DFT results

r2SCAN+rVV10 gives the band of the Si-O stretch of OH bonded to Si (mixed with the motion of the slab's own bonds; the higher in wavenumber of 2 such; one mode per cell) at the reacting site before the step Al-O-H* + HfCl4 → Al-O-HfCl3* + HCl (earlier: AlMe3 monomer binds at O-H and loses Me as CH4, then H2O replaces the grafted group's Me with OH, releasing CH4 (twice)) on hydroxylated (101) face of α-cristobalite SiO2 with 4.9 OH nm⁻² present as single silanols (1.6 nm² cell) (remark: not checked against measurements) an absolute IR intensity A per cell (E-field perpendicular to the surface) of 23 km/mol.